Computed values

Q: What does r2SCAN give for a (101) film of Zr2TiZn3 (about 12 Å thick ({310} on the underlying cubic axes), with Mg for the outermost Zn) (remark: doubtful: the cells may be in different spin or electronic states, so their differences needn't come from the stated change)?
A: The total magnetic moment per atom is 0.2 μ_B/atom.

Task: estimate the LDA result for the (110) surface of Fe2Pd3Au in P4/mmm (5.8 Å film).
Answer: total magnetic moment per atom 1.2 μ_B/atom

Task: estimate the PBEsol result for MnFe5PtNi in Amm2.
Answer: total magnetic moment per atom 2.2 μ_B/atom

Task: estimate the r2SCAN result for a (11-20) slab of BaV2F6 in No. 162 (8.3 Å thin film) (remark: not the ground state).
Answer: total magnetic moment per atom 0.7 μ_B/atom

Q: What does PBEsol give for a (100) slab of MgCo4Ge6 in No. 121 (9.1 Å thin film)?
A: The total magnetic moment per atom is 0.1 μ_B/atom.

Q: What does PBEsol give for a (11-20) slab of Mn2Fe5Co in No. 187 (3.7 Å thin film) (remark: doubtful: the cells may differ in a second way, such as a distortion that only some of them made, so their differences needn't come from the stated change)?
A: The total magnetic moment per atom is 2.4 μ_B/atom.

Q: What does r2SCAN give for Fe5W3B8 in No. 5?
A: The total magnetic moment per atom is 0.7 μ_B/atom.

Q: What does HSE06 give for a (010)-oriented slab of FeCo5 (thickness of about 10 Å, with substitution of the outermost Co by Pt)?
A: The total magnetic moment per atom is 1.6 μ_B/atom.